Computed values

SnRuSe (space group P21/c) / DFT (r2SCAN) / closest Ru–Se contact distance 2.41 Å / closest Sn–Ru contact distance 2.68 Å
Rb2SnTe2Se (space group P-1) / r²SCAN+rVV10 / closest Sn–Se contact distance 2.61 Å / closest Sn–Te contact distance 2.68 Å / closest Rb–Te contact distance 3.59 Å
Y5Au4Al (space group P4/mmm) / DFT (r2SCAN) / closest Y–Au contact distance 3.07 Å / closest Y–Al contact distance 3.14 Å
Pd9Sn2Sb (space group P4/mmm) / DFT (r2SCAN) / closest Pd–Sn contact distance 2.82 Å / Pd–Pd nearest-neighbor distance 2.83 Å / closest Pd–Sb contact distance 2.83 Å
V8Sn (space group I4/mmm) / DFT (r2SCAN) / V–V nearest-neighbor distance 2.41 Å / closest V–Sn contact distance 2.77 Å
Ca2IrSi2 (space group C2/m) / DFT (r2SCAN) / closest Ir–Si contact distance 2.39 Å / Si–Si nearest-neighbor distance 2.48 Å / closest Ca–Si contact distance 2.93 Å
Cu8Si (space group I4/mmm) / DFT (r2SCAN) / Cu–Cu nearest-neighbor distance 2.49 Å / closest Cu–Si contact distance 2.50 Å
Ni2Pd8Zn (space group C2/m) / DFT (r2SCAN) / closest Ni–Pd contact distance 2.59 Å / closest Pd–Zn contact distance 2.65 Å
Eu2IrGa3 (space group P63/mmc) / DFT (r2SCAN) / closest Ir–Ga contact distance 2.66 Å / closest Eu–Ga contact distance 3.12 Å
Mn3NiPt12 (space group P4/mmm) / DFT (r2SCAN) / closest Ni–Pt contact distance 2.73 Å / Pt–Pt nearest-neighbor distance 2.73 Å / closest Mn–Pt contact distance 2.75 Å
CsNa2BSeS2 (space group Pmmn) / r²SCAN+rVV10 / closest B–S contact distance 1.83 Å / closest B–Se contact distance 1.96 Å / closest Na–S contact distance 2.80 Å / closest Cs–Se contact distance 3.58 Å
Ag3MoBr8 (space group C222) / r²SCAN+U+rVV10 / closest Ag–Br contact distance 2.60 Å / closest Mo–Br contact distance 2.62 Å
Nd3MoO7 (space group P2_12_12_1) / r²SCAN+U / closest Mo–O contact distance 1.85 Å / closest Nd–O contact distance 2.30 Å
ScHf5Ir6 (space group Immm) / DFT (r2SCAN) / closest Hf–Ir contact distance 2.75 Å / closest Sc–Ir contact distance 2.89 Å
C15H9N3O2 (space group P-1) / r²SCAN+rVV10 / closest H–N contact distance 1.03 Å / closest C–H contact distance 1.08 Å / closest C–O contact distance 1.21 Å / closest C–N contact distance 1.30 Å / C–C nearest-neighbor distance 1.38 Å
RbFeTiS3 (space group Cmcm) / DFT (r2SCAN) / closest Fe–S contact distance 2.25 Å / closest Ti–S contact distance 2.51 Å / closest Rb–S contact distance 3.29 Å
Rb2CuCl3F (space group Amm2) / r²SCAN+rVV10 / closest Cu–F contact distance 1.91 Å / closest Cu–Cl contact distance 2.23 Å / closest Rb–F contact distance 2.91 Å
TaOAt2 (space group C2/m) / r²SCAN+rVV10 / closest Ta–O contact distance 1.94 Å / closest Ta–At contact distance 2.86 Å
Co4PdPt3 (space group C2/m) / DFT (r2SCAN) / Co–Co nearest-neighbor distance 2.41 Å / closest Co–Pt contact distance 2.59 Å / closest Pd–Pt contact distance 2.68 Å
CH3NdO7S (space group P43) / r²SCAN+rVV10 / closest H–O contact distance 0.97 Å / closest H–C contact distance 1.10 Å / closest C–O contact distance 1.26 Å / closest S–O contact distance 1.46 Å / closest Nd–O contact distance 2.36 Å
CsTl2PbBr5 (space group Immm) / r²SCAN+rVV10 / closest Pb–Br contact distance 2.85 Å / closest Tl–Br contact distance 3.15 Å / closest Cs–Br contact distance 3.96 Å
CeNi(PO4)2 (space group P-3m1) / r²SCAN+U / closest P–O contact distance 1.53 Å / closest Ni–O contact distance 2.03 Å / closest Ce–O contact distance 2.39 Å
Zr2ON2 (space group Pnma) / DFT (r2SCAN) / closest Zr–N contact distance 2.17 Å / closest Zr–O contact distance 2.26 Å
LaCu3 (space group R-3m) / DFT (r2SCAN) / Cu–Cu nearest-neighbor distance 2.47 Å / closest La–Cu contact distance 2.90 Å
Nb2NiAs (space group P2_1/m) / DFT (r2SCAN) / closest Ni–As contact distance 2.30 Å / closest Nb–Ni contact distance 2.60 Å
Mn3Sn2Ge (space group P6/mmm) / DFT (r2SCAN) / closest Mn–Ge contact distance 2.60 Å / Mn–Mn nearest-neighbor distance 2.60 Å / closest Mn–Sn contact distance 2.75 Å
RbCoPuCl6 (space group C2) / r²SCAN+U+rVV10 / closest Co–Cl contact distance 2.46 Å / closest Pu–Cl contact distance 2.71 Å / closest Rb–Cl contact distance 3.23 Å
La2Pd2Pt (space group Immm) / DFT (r2SCAN) / Pd–Pd nearest-neighbor distance 2.73 Å / closest Pd–Pt contact distance 2.92 Å / closest La–Pd contact distance 2.97 Å
Pd7GaAs2 (space group I4/mmm) / DFT (r2SCAN) / closest Pd–As contact distance 2.49 Å / closest Pd–Ga contact distance 2.76 Å / Pd–Pd nearest-neighbor distance 2.76 Å
Sr8Co8O23 (space group Fmm2) / r²SCAN+U / closest Co–O contact distance 1.77 Å / closest Sr–O contact distance 2.54 Å
La5Ir2Au2 (space group Cmce) / DFT (r2SCAN) / closest La–Ir contact distance 2.97 Å / closest La–Au contact distance 3.19 Å
Tl5AsSe (space group P21/m) / r²SCAN+rVV10 / closest Tl–As contact distance 2.94 Å / closest Tl–Se contact distance 2.98 Å